Simulation summary

We ran HSE12s on SnSi7 (space group P-4m2) (+0.5% biaxial strain in the (001) plane) and found that its calculated energy band gap is 0.8 eV.
When BaLaO (space group P4/nmm, tetragonal) is calculated with hybrid DFT (HSE06), the compression modulus is 22 GPa.